Simulation summary

1. CaAgGe2 (Pnma), Y substituting for Ca, 1 in 8: DFT-PBEsol substitution energy E_sub -0.44 eV
2. tetragonal Sc-Zr-Au-Zn compound ScZrAuZn (P4mm, no. 99), substitutional tantalum impurity at the zirconium site, 1 in 8: HSE12s DOS within ~0.4 eV of EF 0.634 states/eV per atom
3. orthorhombic strontium tin sulfide SrSnS2 (Pmn21, no. 31), (100) facet, 10.4 Å film: WC (remark: doubtful: it includes the strain energy of another functional's geometry) γ_surf 0.73 J/m²
4. cubic Mn-Fe-Al compound MnFeAl2 (Fm-3m, no. 225), (110) facet, 4.1 Å film: PBEsol+DMFT largest lasting magnetic moment of any d shell in the paramagnetic regime 3.068 Bohr magnetons, largest instantaneous d-electron local moment 3.303 Bohr magnetons